First-principles data

According to r2SCAN+rVV10, the reaction O-H* + SiH2(NEt2)2 → O-SiH2(NEt2)* + HNEt2 (first ligand exchange) on hydroxylated monoclinic HfO$_{2}$($\bar{1}$11) with 2.3×10¹⁴ cm⁻² terminal and 2.3×10¹⁴ cm⁻² bridging OH groups (1.31 nm² cell) (remark: not checked against measurements; the by-product is still bonded; the reference surface relaxed to a lower form) has a reaction energy excluding product desorption (separated reactants to adsorbed products) of -1.30 eV and a desorption energy of the gas-phase product of 1.04 eV.